Computed values

second transition state in the aqueous cleavage of the Ge-N bond of Ge(OH)3-NHGe(OH)3 (a cluster model of the oxidised surface of a nitride of Ge) by H3PO4, 3 further explicit waters, etchant at 1 mol/L, associative path; at this point: Ge-N breaks | B3LYP-D4/C-PCM | length of the Ge–N bond to the leaving group: 2.835 Å | imaginary frequency (absolute value): 61 cm^-1
the second transition state in the aqueous cleavage of the Ge-N bond of Ge(OH)3-NH2 (a cluster model of the oxidised surface of a nitride of Ge) by F⁻, 3 further explicit waters, etchant at 1 mol/L, associative path; at this point: H transfer | B3LYP-D4/C-PCM | length of the Ge–N bond to the leaving group: 1.949 Å | imaginary frequency (absolute value): 966 cm^-1
second intermediate in the aqueous cleavage of the Ge-N bond of Ge(OH)3-NH2 (a cluster model of the oxidised surface of a nitride of Ge) by OH⁻, 3 further explicit waters, etchant at 1 mol/L, associative path; at this point: adduct | B3LYP-D4/C-PCM | length of the Ge–N bond to the leaving group: 2.114 Å
the intermediate in the aqueous cleavage of the Ge-N bond of Ge(OH)3-NH2 (a cluster model of the oxidised surface of a nitride of Ge) by H3PO4, 3 further explicit waters, etchant at 1 mol/L, associative path; at this point: adduct | B3LYP-D4/C-PCM | length of the Ge–N bond to the leaving group: 2.048 Å
third transition state in the aqueous cleavage of the Ge-N bond of Ge(OH)3-NHGeH3 (a cluster model of germanium oxynitride) by acid hydrolysis with H3O⁺, 3 further explicit waters, etchant at 1 mol/L, associative path; at this point: Ge-N breaks and 2 H transfers | B3LYP-D4/C-PCM | length of the Ge–N bond to the leaving group: 3.016 Å | imaginary frequency (absolute value): 126 cm^-1
aqueous Ge(OH)3-NH2, before any attack on the bond shown by the dash | B3LYP-D4/C-PCM | length of the Ge–N bond to the leaving group: 1.811 Å
the fourth transition state in the aqueous cleavage of the Ge-N bond of Ge(OH)3-NH2 (a cluster model of the oxidised surface of a nitride of Ge) by H2O2 (keeping its O-O bond), 3 further explicit waters, etchant at 1 mol/L, associative path; at this point: Ge-O breaks | B3LYP-D4/C-PCM | length of the Ge–N bond to the leaving group: 2.037 Å | imaginary frequency (absolute value): 55 cm^-1
third transition state in the aqueous cleavage of the Ge-N bond of Ge(OH)3-NHGeH3 (a cluster model of germanium oxynitride) by OH⁻, 3 further explicit waters, etchant at 1 mol/L, associative path; at this point: H transfer | B3LYP-D4/C-PCM | length of the Ge–N bond to the leaving group: 2.107 Å | imaginary frequency (absolute value): 863 cm^-1
first intermediate in the aqueous cleavage of the Ge-N bond of Ge(OH)3-NH2 (a cluster model of the oxidised surface of a nitride of Ge) by acid hydrolysis with H3O⁺, 3 further explicit waters, etchant at 1 mol/L, associative path; at this point: adduct | B3LYP-D4/C-PCM | length of the Ge–N bond to the leaving group: 2.018 Å
the first transition state in the aqueous cleavage of the Ge-N bond of Ge(OH)3-NH2 (a cluster model of the oxidised surface of a nitride of Ge) by HCl, 3 further explicit waters, etchant at 1 mol/L, its parts already together, associative path; at this point: Ge-Cl forms | B3LYP-D4/C-PCM | length of the Ge–N bond to the leaving group: 1.968 Å | imaginary frequency (absolute value): 89 cm^-1 | incipient Ge–Cl bond length: 2.939 Å | angle between the incoming and leaving groups at the reaction center: 172 degrees
gaseous Ge(NH2)4 | PBE0-D3(BJ) | Ge-L bond length (L bound through N): 1.826 Å | intrinsic atomic orbital partial charge on the central germanium: 1.39 e | q(Ge) of the central atom from Bader analysis: 2.21 e
first intermediate in the aqueous cleavage of the Ge-N bond of Ge(OH)3-NHGeH3 (a cluster model of germanium oxynitride) by OH⁻, 3 further explicit waters, etchant at 1 mol/L, associative path; at this point: adduct | B3LYP-D4/C-PCM | length of the Ge–N bond to the leaving group: 1.858 Å
gaseous GeN⁻, singlet, anion of: germanium mononitride | ωB97X-D3(BJ) | distance between the germanium and nitrogen atoms: 1.661 Å
the third intermediate in the aqueous cleavage of the Ge-N bond of Ge(OH)3-NHGeH3 (a cluster model of germanium oxynitride) by OH⁻, 3 further explicit waters, etchant at 1 mol/L, associative path; at this point: adduct | B3LYP-D4/C-PCM | length of the Ge–N bond to the leaving group: 2.132 Å
second intermediate in the aqueous cleavage of the Ge-N bond of Ge(OH)3-NHGe(OH)3 (a cluster model of the oxidised surface of a nitride of Ge) by OH⁻, 3 further explicit waters, etchant at 1 mol/L, associative path; at this point: adduct | B3LYP-D4/C-PCM | length of the Ge–N bond to the leaving group: 2.104 Å
the first transition state in the aqueous cleavage of the Ge-N bond of Ge(OH)3-NHGeH3 (a cluster model of germanium oxynitride) by HF, 3 further explicit waters, etchant at 1 mol/L, associative path; at this point: Ge-F forms | B3LYP-D4/C-PCM | length of the Ge–N bond to the leaving group: 1.918 Å | imaginary frequency (absolute value): 82 cm^-1 | incipient Ge–F bond length: 2.562 Å | angle between the incoming and leaving groups at the reaction center: 74 degrees
intermediate in the aqueous cleavage of the Ge-N bond of Ge(OH)3-NHGeH3 (a cluster model of germanium oxynitride) by H3PO4, 3 further explicit waters, etchant at 1 mol/L, associative path; at this point: adduct | B3LYP-D4/C-PCM | length of the Ge–N bond to the leaving group: 2.020 Å